First-principles data

r2SCAN+rVV10 predicts that free-standing 1T-ZrSe₂ monolayer with Mn at the Zr site (remark: such values missed their lab check) has a (0/-1) acceptor level above the valence band of 0.51 eV, a (0/-1) acceptor level below the conduction band of 0.33 eV, a position of the 0/-1 defect transition level relative to E_vac of -5.48 eV, a (-1/-2) double acceptor level above the valence band of 0.96 eV, a (-1/-2) double acceptor level below the conduction band of -0.12 eV and a position of the -1/-2 defect transition level relative to E_vac of -5.03 eV. DFT (r2SCAN) gives N on O's site in amorphous InGaZnO4 of low density (5.24 g/cm³) (at an O site originally bonded to Ga at 1.82 Å, In at 2.15 Å, In at 2.19 Å) (remark: a learned potential made the glass; not checked against measurements, and a related check on crystals missed; one site in one model) a (+1/-1) transition level above the valence band of 0.64 eV. r2SCAN with HSE06 band edges predicts that interstitial Cr in diamond cubic Si in Fd-3m (remark: a lower state may be missing; less sure for a partly filled d or f shell) has a (+1/0) donor level above the valence band of 0.93 eV and a (+1/0) donor level below the conduction band of 0.21 eV. In the lab, Si (Fd-3m) shows a defect level above the valence band of 0.95 eV (for Cr, donor (0/+), interstitial) and a defect level below the conduction band of 0.23 eV (for Cr, donor, interstitial Cr, n-type, DLTS). HSE06 on r2SCAN geometries gives an Be atom dissolved interstitially in amorphous Si₃N₄ (averaged over the lowest-energy site in each cell) (remark: not checked against measurements; a learned potential made the glass; the guest binds to a flaw of the glass in some cells) a (+2/0) transition level above the valence band of 2.16 eV. hybrid DFT (HSE06) gives the Os_Si defect in 4H-SiC (k configuration on the Si sublattice, M(q = +2) = 2 μ_B, M(q = +1) = 1 μ_B) a (+2/+1) double donor level above the valence band of 0.33 eV and a (+2/+1) double donor level below the conduction band of 2.82 eV. DD-r2SCAN gives Pt on Si's site in beta-Si3N4 in P63/m (in its lowest form at each charge) (remark: not checked against measurements) a (+1/0) donor level above the valence band of 1.34 eV, a pressure coefficient of the (+1/0) charge transition level with respect to the valence band edge of 0 meV/GPa and a d[EC − ε(+1/0)]/dP of 14 meV/GPa. DFT (r2SCAN) gives an extra Cu atom in hydrogenated amorphous silicon carbonitride (SiCN:H) with 21% H (mean over cells' lowest sites) (remark: not checked against measurements; the glass is a bond-switching model; the guest binds to a flaw of the glass in some cells; charge or spin leaves the guest in some cells) a (0/-1) acceptor level above the valence band of 1.68 eV. r2SCAN with HSE06 band edges gives the Bᵢ defect in HfSiO₄ in I4₁/amd, No. 141 (remark: a lower state may be missing; the host's gap may be too narrow) a (+1/-1) transition level above the valence band of 5.05 eV and a (+1/-1) transition level below the conduction band of 2.19 eV. rev-vdW-DF2 predicts that Ge substitutional at the Mo site of freestanding single-layer 2H-MoS₂ (remark: such values missed their lab check) has a (-1/-2) double acceptor level above the valence band of 1.78 eV, a (-1/-2) double acceptor level below the conduction band of -0.05 eV and a position of the -1/-2 defect transition level relative to E_vac of -4.38 eV. hybrid DFT (HSE06) predicts that Se on Sn's site in free-standing monolayer SnSe (puckered) (remark: the same atoms are lower as another defect; such values missed their lab check) has a (+2/0) transition level above the valence band of -0.01 eV, a (+2/0) transition level below the conduction band of 1.61 eV and a position of the +2/0 defect transition level relative to E_vac of -4.79 eV. r2SCAN with HSE06 band edges gives interstitial Si in hexagonal La2O3 in P-3m1 (remark: r2SCAN misplaces the host's 4f levels; a lower state may be missing; an unsure finite-size correction; the host's gap may be too narrow) a (+4/+2) transition level above the valence band of 3.35 eV and a (+4/+2) transition level below the conduction band of 1.94 eV. G₀W₀@r2SCAN + r2SCAN relaxation energies gives the As_Mg defect in rutile MgF₂ (remark: an unsure finite-size correction; the host's gap may be too narrow; not converged with the cell's size; not checked against measurements) a (-2/-3) triple acceptor level above the valence band of 10.74 eV. r2SCAN+rVV10 with HSE06 band edges predicts that interstitial C in 2H-WSe2 in P63/mmc (remark: a lower state may be missing) has a (0/-1) acceptor level above the valence band of 0.75 eV, a (0/-1) acceptor level below the conduction band of 0.75 eV, a (-1/-2) double acceptor level above the valence band of 1.10 eV and a (-1/-2) double acceptor level below the conduction band of 0.40 eV. DD-RSH-CAM gives the Au_Ga defect in CuAu-ordered Ga₀.₅Al₀.₅As in P4̄m2, No. 115 (ordered alloy) (remark: spin-orbit coupling matters here, and is left out; less sure for a partly filled d or f shell) a (+1/0) donor level above the valence band of 0.34 eV, a (+1/0) donor level below the conduction band of 1.70 eV, a (0/-1) acceptor level above the valence band of 0.59 eV, a (0/-1) acceptor level below the conduction band of 1.45 eV, a (-1/-2) double acceptor level above the valence band of 1.02 eV and a (-1/-2) double acceptor level below the conduction band of 1.02 eV. DFT (r2SCAN) predicts that C on O's site in MgO in Fm-3m (in its lowest form at each charge) (remark: not checked against measurements) has a (0/-1) acceptor level above the valence band of 3.02 eV, a pressure coefficient of the (0/-1) charge transition level with respect to the valence band edge of 17 meV/GPa and a d[EC − ε(0/-1)]/dP of 44 meV/GPa. hybrid DFT (HSE06) predicts that interstitial O in amorphous In-Ga-O with an In/Ga atomic ratio of 3/1 (at a site where it rests at charge 0 as a peroxide ion, with O bonded to In at 2.18 Å, In at 2.20 Å, In at 2.37 Å, and O bonded to Ga at 2.14 Å, In at 2.19 Å) (remark: a learned potential made the glass; not checked against measurements, and a related check on crystals missed; one site in one model) has a (0/-2) transition level above the valence band of 1.80 eV.